SevenNet-0 (machine-learned potential) predicts that the (100) surface of HfPd4In3 (space group I4/mmm) (4.6 Å film) has a γ_surf of 0.89 J/m².
DFT-PBEsol gives a neutral vacancy on the aluminum sublattice (site 1 of 4) in Mo₃Cu₄Al₄ (space group Cm, No. 8) (33-atom cell, from the pure elements) an energy of formation of 2.51 eV.
DFT-HSE06 gives a neutral antimony antisite on the bromine site (site 2 of 3) in Sr₄SbBr₅ (space group C2/m, No. 12) (30-atom cell) a calculated largest eigenvalue gap in the neighborhood of the Fermi level of 1.554 eV and a calculated ε(lowest unoccupied) − ε(highest occupied) of 1.554 eV.
DFT-r2SCAN gives MoW₂Mn₆Si₃ (space group C2/m, No. 12) a shear sound speed (polycrystalline) of 3.914 km s⁻¹ and a θD from elastic constants of 567.8 K.
DFT (LDA) gives V₄MoIr₅ (space group P4/mmm, No. 123) (remark: doubtful: it includes the strain energy of another functional's geometry) a heat of formation of -0.47 eV per atom.
PBEsol+DMFT predicts that the (110) surface plane of WMoAl₂ (space group P4mm, No. 99) (4.6 Å film) has a largest screened d-shell local moment in the paramagnetic phase of 0.023 μ_B, a maximum instantaneous local moment of a d shell of 1.740 μ_B and a quasiparticle mass renormalisation of 1.047.
DFT-r2SCAN predicts that the (110) surface of MgLaNiAl (space group Cmc21) (11.9 Å film) has a nearest-neighbor distance averaged over all atoms of 2.550 Å, a distance between the top and bottom atomic planes of the slab of 11.14 Å and a shortest interatomic distance d_min of 2.418 Å.
DFT-HSE06 predicts that the (10-11) surface of Ca2PbBr6 (space group P-31m) (9.0 Å film) has an electron affinity (EA) of 3.02 eV.
DFT-r2SCAN predicts that a neutral vacancy on the rubidium sublattice in RbTl₃I₄ (space group Cmmm, No. 65) (32-atom cell, from the pure elements) has an energy of formation of 4.10 eV.
DFT-r2SCAN gives arsenic on the tellurium site in Cu₃VS₃Te (space group R3m, No. 160) (1 in 4) a ΔE_sub of 1.05 eV.
DFT-HSE06 gives a two-dimensional crystal of Zr₃S₂Se₃Te a lattice parameter a of 3.788 Å, a b lattice parameter of 19.66 Å and a distance between the outermost atomic planes of 3.441 Å.
DFT-r2SCAN predicts that a neutral Sb-on-P antisite in GaB4P4Sb (space group I-4) (30-atom cell) has an average outward displacement of the defect's nearest neighbors of 0.210 Å and a largest host-atom relaxation distance of 0.212 Å.